monoclinic SrS6 (space group C2/c, monoclinic) by DFT-r2SCAN => formation energy per atom -0.61 eV per atom
hexagonal ScTe (space group P63/mmc, hexagonal) by r²SCAN+SOC => average DOS within approximately ±0.4 eV of the Fermi level 0.661 states/eV per atom
trigonal PdAuCuSn2 (space group P3m1, trigonal) by DFT-HSE06 => computed energy gap 0.00 eV
monoclinic Cd9Hg6Te2Se13 (space group Cm, monoclinic), far pair by DFT-HSE06 => unit-cell parameter a 14.56 Å, b 13.19 Å, unit-cell edge length c 10.75 Å, minimum distance between the two tellurium atoms 6.185 Å
tetragonal WPtNi2 (space group I-4m2, tetragonal) by EAM (force field) => average volume per atom 13.1 Å³ per atom
D1a WNi4, (101) face, 9.0 Å film by DFT-HSE06 => average DOS within approximately ±0.2 eV of the Fermi level 0.482 states/eV per atom
Hf3TiIn (space group Cmcm), (010) surface, 11.3 Å film by DFT-r2SCAN => average DOS within approximately ±0.2 eV of the Fermi level 1.020 states/eV per atom
tetragonal BeCu2SiTe4 (space group I-42m, tetragonal), Pd replacing Cu, 1 in 8 by DFT-r2SCAN => unit-cell parameter a 5.796 Å, unit-cell edge length c 12.01 Å, average distance from the impurity site to the 4 nearest atoms 2.602 Å, per-atom volume change ΔV/V0 0.413 %
hexagonal AuZn5 (space group P-62m, hexagonal), (10-10) face, 16.5 Å film by vdW-DF-C09 => E_vac − EF 3.10 eV
monoclinic SrCa2LaIr (space group P2/m, monoclinic), Fe replacing Ir, 1 in 6 by DFT-PBEsol (remark: doubtful) => total magnetization of the cell 1.196 μB
cubic Ga3BN4 (space group P-43m, cubic) by DFT-PBEsol => average volume per atom 9.8 Å³ per atom
hexagonal LaPdSi (space group P63/mmc, hexagonal), (11-20) face, 8.4 Å film by HSE12s => computed energy gap 0.00 eV
monoclinic Sc4SiTe3 (space group P2/c, monoclinic), Se replacing Te (site 1 of 3), 1 in 12 by DFT-PBEsol => average DOS within approximately ±0.4 eV of the Fermi level 0.441 states/eV per atom
wolframite-type InVO4, H replacing O (4-fold site), 1 in 32 by DFT-HSE06 (remark: doubtful: the cells may differ in a second way, such as a distortion that only some of them made, so their differences needn't come from the stated change) => computed largest energy gap near the Fermi level 2.525 eV, computed HOMO-LUMO gap 2.525 eV
orthorhombic NaHF2 (space group Pnnm, orthorhombic), neutral vacancy on the F sublattice, 32-atom cell by DFT-HSE06 => computed largest energy gap near the Fermi level 6.478 eV, computed HOMO-LUMO gap 1.695 eV, total magnetization of the cell 1 μB, maximum local spin moment 0.112 μB
tetragonal Ba3Mg4La (space group P4/mmm, tetragonal), (110) face, 14.6 Å film by optB88-vdW => average DOS within approximately ±0.2 eV of the Fermi level 1.029 states/eV per atom